Compound; Symmetry; System; Functional; Result
rhombohedral MgCdTe₂(112̄0) surface; R3m; 6.9 Å film; HSE06; calculated smallest direct gap 2.712 eV
cubic CoCuAl(110) surface; F4̄3m; 3.9 Å film; MACE-MPA-0 (machine-learned potential); surface energy per unit area 1.08 J m-2
GaSb; -; germanium at the antimony position, 12.5% Ge; PBEsol; "unit-cell parameter a 6.050 Å; mean distance between the dopant and its 4 nearest neighbours 2.462 Å; relative change in volume per atom -2.972 %"
trigonal Ga₂TeSe; P3̄m1; two-dimensional crystal, 2 layers; PBEsol+D3; conduction band minimum below the vacuum level 4.25 eV